La₃In₄Ge₂ (C2/m) by hybrid DFT (HSE06) => heat of formation -0.68 eV/atom
Hf₃VS₈ (R3̄m) by AM05 => net magnetic moment μ 0.08 μB/atom
Fe2CrCSn (P4/mmm) by DFT (r2SCAN) => net magnetic moment μ 1.28 μB/atom
LiNbO₂ (P6₃/mmc), uniaxial strain ∥ [11̄00]: -1.5% by mTASK => direction-averaged hole mass m_h (harmonic mean) 0.667 mₑ
NiAgCu₆ (Pmm2) by DFT-LDA => electronic density of states near the Fermi level (within about 0.2 eV) 0.396 states/eV per atom
AgCu₃Zn₄ (P4/mmm), uniaxial strain ∥ [001]: -0.75% by DFT (PBEsol) => volume per atom 13.0 A^3/atom
Ta₅Si₃ (I4/mcm), in the Pu₅Si₃ lattice by LDA (VWN) => electronic density of states near the Fermi level (within about 0.4 eV) 0.663 states/eV per atom
ZrPd₇ (Fm3̄m), under an applied pressure of 3 GPa by optPBE-vdW => bulk modulus 179 GPa